Simulation summary

- Ga4Hf4N4S3 (P-3m1): r²SCAN+rVV10 ratio of the second-greatest to the greatest of the three principal plasma energies 1, share of sunlight that a flat surface absorbs 50 %, transmittance of daylight through a film 10 nm thick 54 %, plasmonic quality −ε1/ε2 at 633 nm 0.00, reflectance at 633 nm 52 %, contrast of the reflectance between polarisations at 633 nm 17 points
- ScInO (#166): r²SCAN ratio of the second-greatest to the greatest of the three principal plasma energies 1, share of sunlight that a flat surface absorbs 39 %, transmittance of daylight through a film 10 nm thick 27 %, plasmonic quality −ε1/ε2 at 633 nm 0.14, reflectance at 633 nm 56 %, contrast of the reflectance between polarisations at 633 nm 13 points
- KAgAu (#51): r²SCAN+rVV10 ratio of the second-greatest to the greatest of the three principal plasma energies 0.93, share of sunlight that a flat surface absorbs 31 %, transmittance of daylight through a film 10 nm thick 80 %, plasmonic quality −ε1/ε2 at 633 nm 5.37, reflectance at 633 nm 64 %, contrast of the reflectance between polarisations at 633 nm 88 points
- La3CCl3 (#214): r²SCAN ratio of the second-greatest to the greatest of the three principal plasma energies 1, share of sunlight that a flat surface absorbs 68 %, transmittance of daylight through a film 200 nm thick 3 %, plasmonic quality −ε1/ε2 at 555 nm 0.00, reflectance at 555 nm 15 %, contrast of the reflectance between polarisations at 555 nm 0 points
- DyNi4Cd (F-43m): r²SCAN ratio of the second-greatest to the greatest of the three principal plasma energies 1, share of sunlight that a flat surface absorbs 38 %, transmittance of daylight through a film 10 nm thick 29 %, plasmonic quality −ε1/ε2 at 633 nm 0.61, reflectance at 633 nm 67 %, contrast of the reflectance between polarisations at 633 nm 0 points
- Li2CaB3 (#63): r²SCAN ratio of the second-greatest to the greatest of the three principal plasma energies 0.28, share of sunlight that a flat surface absorbs 56 %, transmittance of daylight through a film 10 nm thick 68 %, plasmonic quality −ε1/ε2 at 633 nm 0.90, reflectance at 633 nm 40 %, contrast of the reflectance between polarisations at 633 nm 68 points
- NbWO4 (I41md): r²SCAN ratio of the second-greatest to the greatest of the three principal plasma energies 1, share of sunlight that a flat surface absorbs 62 %, transmittance of daylight through a film 10 nm thick 54 %, plasmonic quality −ε1/ε2 at 633 nm 0.00, reflectance at 633 nm 28 %, contrast of the reflectance between polarisations at 633 nm 16 points
- LiTiO2 (#26): r²SCAN (remark: only rough, in a semimetal) ratio of the second-greatest to the greatest of the three principal plasma energies 0.61
- K6AlO3 (#2): r²SCAN ratio of the second-greatest to the greatest of the three principal plasma energies 0.93, share of sunlight that a flat surface absorbs 31 %, transmittance of daylight through a film 10 nm thick 98 %, plasmonic quality −ε1/ε2 at 633 nm 7.27, reflectance at 633 nm 87 %, contrast of the reflectance between polarisations at 633 nm 6 points
- Pd8SiS (#81): r²SCAN ratio of the second-greatest to the greatest of the three principal plasma energies 1, share of sunlight that a flat surface absorbs 39 %, transmittance of daylight through a film 10 nm thick 29 %, plasmonic quality −ε1/ε2 at 633 nm 0.36, reflectance at 633 nm 60 %, contrast of the reflectance between polarisations at 633 nm 2 points
- NaInBi (#129): r²SCAN+rVV10 ratio of the second-greatest to the greatest of the three principal plasma energies 1, share of sunlight that a flat surface absorbs 54 %, transmittance of daylight through a film 10 nm thick 34 %, plasmonic quality −ε1/ε2 at 1550 nm 2.68, reflectance at 1550 nm 68 %, contrast of the reflectance between polarisations at 1550 nm 66 points
- infinite-layer LaNiO2: r²SCAN (remark: only rough, in a semimetal) ratio of the second-greatest to the greatest of the three principal plasma energies 0.30
- Bi3IrO7 (#63): r²SCAN ratio of the second-greatest to the greatest of the three principal plasma energies 0.98, share of sunlight that a flat surface absorbs 72 %, transmittance of daylight through a film 10 nm thick 81 %, plasmonic quality −ε1/ε2 at 633 nm 0.00, reflectance at 633 nm 13 %, contrast of the reflectance between polarisations at 633 nm 5 points
- LiY2MgSn2Bi2 (#115): r²SCAN+rVV10 ratio of the second-greatest to the greatest of the three principal plasma energies 1, share of sunlight that a flat surface absorbs 52 %, transmittance of daylight through a film 10 nm thick 31 %, plasmonic quality −ε1/ε2 at 1550 nm 0.81, reflectance at 1550 nm 69 %, contrast of the reflectance between polarisations at 1550 nm 40 points
- ScZr7N8 (P-6m2): r²SCAN+rVV10 ratio of the second-greatest to the greatest of the three principal plasma energies 0.65, share of sunlight that a flat surface absorbs 55 %, transmittance of daylight through a film 10 nm thick 58 %, plasmonic quality −ε1/ε2 at 633 nm 0.00, reflectance at 633 nm 36 %, contrast of the reflectance between polarisations at 633 nm 21 points
- Ca3Y2Te2SeS2 (R3m), wavelength: 633, thickness: 10: r²SCAN (remark: only rough, in a semimetal) ratio of the second-greatest to the greatest of the three principal plasma energies 1
- Y4BiMgSe4 (I4/m): r²SCAN+rVV10 ratio of the second-greatest to the greatest of the three principal plasma energies 0.66, share of sunlight that a flat surface absorbs 56 %, transmittance of daylight through a film 200 nm thick 3 %, plasmonic quality −ε1/ε2 at 555 nm 0.00, reflectance at 555 nm 16 %, contrast of the reflectance between polarisations at 555 nm 12 points
- Ho2Ni3Si5 (#72): r²SCAN ratio of the second-greatest to the greatest of the three principal plasma energies 0.94, share of sunlight that a flat surface absorbs 45 %, transmittance of daylight through a film 10 nm thick 25 %, plasmonic quality −ε1/ε2 at 250 nm 0.00, reflectance at 250 nm 43 %, contrast of the reflectance between polarisations at 250 nm 5 points
- rock-salt SnAs (Fm-3m): r²SCAN+rVV10 ratio of the second-greatest to the greatest of the three principal plasma energies 1, share of sunlight that a flat surface absorbs 25 %, transmittance of daylight through a film 10 nm thick 8 %, plasmonic quality −ε1/ε2 at 633 nm 0.27, reflectance at 633 nm 74 %, contrast of the reflectance between polarisations at 633 nm 0 points
- SrCu2Se6 (#58): r²SCAN+rVV10 ratio of the second-greatest to the greatest of the three principal plasma energies 0.78, share of sunlight that a flat surface absorbs 60 %, transmittance of daylight through a film 200 nm thick 1 %, plasmonic quality −ε1/ε2 at 555 nm 0.00, reflectance at 555 nm 26 %, contrast of the reflectance between polarisations at 555 nm 3 points
- RuVO4 (#65): r²SCAN ratio of the second-greatest to the greatest of the three principal plasma energies 0.94, share of sunlight that a flat surface absorbs 59 %, transmittance of daylight through a film 10 nm thick 61 %, plasmonic quality −ε1/ε2 at 633 nm 0.00, reflectance at 633 nm 16 %, contrast of the reflectance between polarisations at 633 nm 11 points
- Sc3VO (#123): r²SCAN ratio of the second-greatest to the greatest of the three principal plasma energies 1, share of sunlight that a flat surface absorbs 53 %, transmittance of daylight through a film 200 nm thick 0.00 %, plasmonic quality −ε1/ε2 at 555 nm 0.00, reflectance at 555 nm 48 %, contrast of the reflectance between polarisations at 555 nm 2 points
- ordered LiMg0.5Zn0.5Ti6N8 (#123): r²SCAN ratio of the second-greatest to the greatest of the three principal plasma energies 1, share of sunlight that a flat surface absorbs 53 %, transmittance of daylight through a film 10 nm thick 50 %, plasmonic quality −ε1/ε2 at 633 nm 0.00, reflectance at 633 nm 22 %, contrast of the reflectance between polarisations at 633 nm 1 points
- CaLaSiI3 (P3m1): r²SCAN ratio of the second-greatest to the greatest of the three principal plasma energies 1, share of sunlight that a flat surface absorbs 72 %, transmittance of daylight through a film 200 nm thick 10 %, plasmonic quality −ε1/ε2 at 555 nm 0.00, reflectance at 555 nm 14 %, contrast of the reflectance between polarisations at 555 nm 13 points
- antiperovskite Ba3SnO: r²SCAN+rVV10 (remark: only rough, in a semimetal) ratio of the second-greatest to the greatest of the three principal plasma energies 1
- CaTi3N4 (#194): r²SCAN ratio of the second-greatest to the greatest of the three principal plasma energies 1, share of sunlight that a flat surface absorbs 55 %, transmittance of daylight through a film 200 nm thick 0.00 %, plasmonic quality −ε1/ε2 at 555 nm 0.00, reflectance at 555 nm 25 %, contrast of the reflectance between polarisations at 555 nm 2 points
- ZnHf4S8 (#216): r²SCAN+rVV10 ratio of the second-greatest to the greatest of the three principal plasma energies 1, share of sunlight that a flat surface absorbs 69 %, transmittance of daylight through a film 200 nm thick 45 %, plasmonic quality −ε1/ε2 at 555 nm 0.00, reflectance at 555 nm 20 %, contrast of the reflectance between polarisations at 555 nm 0 points
- Co3GeSi5 (#44): r²SCAN ratio of the second-greatest to the greatest of the three principal plasma energies 0.97, share of sunlight that a flat surface absorbs 43 %, transmittance of daylight through a film 10 nm thick 53 %, plasmonic quality −ε1/ε2 at 555 nm 0.00, reflectance at 555 nm 28 %, contrast of the reflectance between polarisations at 555 nm 1 points
- Ni2RhIr2 (#12): r²SCAN ratio of the second-greatest to the greatest of the three principal plasma energies 0.96, share of sunlight that a flat surface absorbs 23 %, transmittance of daylight through a film 10 nm thick 10 %, plasmonic quality −ε1/ε2 at 633 nm 0.68, reflectance at 633 nm 76 %, contrast of the reflectance between polarisations at 633 nm 0 points
- Ca5Ni2In (#140): r²SCAN ratio of the second-greatest to the greatest of the three principal plasma energies 1, share of sunlight that a flat surface absorbs 39 %, transmittance of daylight through a film 10 nm thick 35 %, plasmonic quality −ε1/ε2 at 633 nm 0.53, reflectance at 633 nm 60 %, contrast of the reflectance between polarisations at 633 nm 2 points
- MgCd (Pm-3m): r²SCAN ratio of the second-greatest to the greatest of the three principal plasma energies 1, share of sunlight that a flat surface absorbs 13 %, transmittance of daylight through a film 10 nm thick 17 %, plasmonic quality −ε1/ε2 at 633 nm 1.29, reflectance at 633 nm 80 %, contrast of the reflectance between polarisations at 633 nm 0 points
- CdBi2O (#10), wavelength: 633, thickness: 10: r²SCAN (remark: only rough, in a semimetal) ratio of the second-greatest to the greatest of the three principal plasma energies 0.90